DFT results

- gaseous Ni(OAc), name: (acetato)nickel: binary-encounter-Bethe (BEB) theory on Hartree-Fock orbitals with an ωB97M-V threshold (remark: not checked against measurements; Hartree-Fock's electronic state may differ from DFT's) total electron ionization cross section at 10 eV 0.0487 Å², total electron ionization cross section at 12 eV 0.180 Å², total electron ionization cross section at 15 eV 0.867 Å², total electron ionization cross section at 20 eV 2.62 Å², total electron ionization cross section at 30 eV 5.63 Å², total electron ionization cross section at 50 eV 8.68 Å²
- alpha-quartz SiO2 (P3221), interstitial C, in its lowest form at each charge: DD-r2SCAN (remark: not checked against measurements) Ω_rel at q = 0 19.3 Å3, strain derivative of the formation energy in charge state 0 under tensile biaxial strain in the (001) plane -81 meV/%, minimum ∂E_form/∂ε over orientations, uniaxial tension along [100] with lateral relaxation, charge state 0 -68 meV/%, dE_f/dε for uniaxial stress ∥ [100] (ε > 0 in tension, q = 0, max. over orientations) -13 meV/%